LaCdB5O10 (P21/c) was studied in DFT-r2SCAN, where its hole mass (normal to the bc plane) equals 8.7 m_e, its hole mass (along b) equals 11 m_e and its hole mass (along c) equals 15 m_e. Within r2SCAN+rVV10, rubidium yttrium titanium telluride (Rb$_3$Y$_2$TiTe$_6$) (#12) is found to have a site moments (Ti) of 0.96 μB. Within DFT-r2SCAN, the Sc-Mg-Fe compound Sc$_3$MgFe$_2$ (#123) is found to have a formation energy of 0.01 eV/atom. NbTiEuNaO$_6$F (#74) was studied in r2SCAN shifted to the HSE06 gap, where its refractive index at long wavelengths equals 2.12, its electronic permittivity equals 4.50, its refractive index at 589 nm equals 2.24, its birefringence at long wavelengths equals 0.067, its birefringence at 589 nm equals 0.122 and its onset of direct absorption at 1 per μm equals 2.51 eV. the Pd-Cu compound Pd$_3$Cu$_{13}$ (#38) was studied in DFT-r2SCAN, where its mean Bader charge (Pd) equals -0.37 e and its mean Bader charge (Cu) equals 0.09 e. Within DFT-r2SCAN, Pd4Pt (R-3m) is found to have a shear modulus of 59.0 GPa, a Young's modulus of 161 GPa, a Poisson ratio of 0.37, a density of 13.7 g/cm³, a hydrostatic bulk modulus of 200 GPa and a universal anisotropy index of 0.82. Nb2FePtSn2 (I-42d) was studied in r2SCAN + spin-orbit coupling, where its valence spin splitting equals 13 meV, its valence spin splitting coefficient α equals 0.12 eV Å and its conduction spin splitting equals 0.00 meV. Pd2Pt5In (Pbam) was studied in DFT-r2SCAN, where its reflectance (450 nm) equals 64 %, its reflectance (550 nm) equals 68 %, its reflectance (633 nm) equals 71 % and its reflectance (650 nm) equals 71 %.